Computed values

B3LYP-D4/C-PCM with 12 explicit outer waters gives [Cr(SO4)2(H2O)4]⁻ in aqueous solution (octahedral, quartet, ligand bound by 2 sulfuryl O; ligand, in any protonation state: sulfate) a mean bond length from Cr to the ligand's sulfuryl O of 1.957 Å, a mean bond length from Cr to water of 2.009 Å, a number of hydrogen bonds donated to the outer waters of 5 and a number of hydrogen bonds accepted from the outer waters of 8.